Hf1 Pd4 Pt2 Zr1 (P4/mmm) was studied in PBEsol, where its energy of formation equals -0.95 eV/atom. ilmenite-type zinc metastannate was studied in MACE-MPA-0 (machine-learned potential), where its energy of formation equals -1.67 eV/atom. Bi1 S3 Sc4 (Pmmm) was studied in PBEsol, where its energy of formation equals -1.57 eV/atom. Cd1 La2 O4 (Cmce) was studied in WC (remark: doubtful: it includes the strain energy of another functional's geometry), where its energy of formation equals -2.67 eV/atom. Ge1 Pb3 Se4 (Pm) (P1 atomic arrangement) was studied in PET-MAD-S 1.6 (machine-learned potential) (remark: doubtful: it includes the strain energy of another functional's geometry), where its energy of formation equals -0.38 eV/atom. Ti3PbO (Pm-3m) was studied in optB88-vdW (remark: doubtful: it includes the strain energy of another functional's geometry), where its energy of formation equals -1.12 eV/atom. Within SCAN, F6 Fe1 Pd1 (R-3) (remark: doubtful: it includes the strain energy of another functional's geometry) is found to have an energy of formation of -2.00 eV/atom. As1 Cu1 P1 Sn1 (I2_12_12_1) was studied in HSE06 (remark: doubtful: it includes the strain energy of another functional's geometry), where its energy of formation equals 0.01 eV/atom. Within HSE06, SrZrWO6 (P312) is found to have an energy of formation of -2.93 eV/atom. Sb1 Se1 U1 (P4/nmm) was studied in r2SCAN, where its energy of formation equals -1.22 eV/atom. Within MACE-MPA-0 (machine-learned potential), Au2 Pd1 (C2/m) is found to have an energy of formation of -0.08 eV/atom. Within r2SCAN, LuCoNiAs2 (P4/nmm) is found to have an energy of formation of -0.72 eV/atom. Within rev-vdW-DF2, C4 Si1 Sn3 (P-6m2) is found to have an energy of formation of 1.12 eV/atom. Pd2 V5 (I4/mmm) was studied in r2SCAN, where its energy of formation equals -0.17 eV/atom. barium calcium tungstate (Ba2CaWO6) (C2/m) was studied in HSE06, where its energy of formation equals -2.89 eV/atom. Within PBEsol, Y12TlSn3 (P4/mmm) is found to have an energy of formation of -0.42 eV/atom.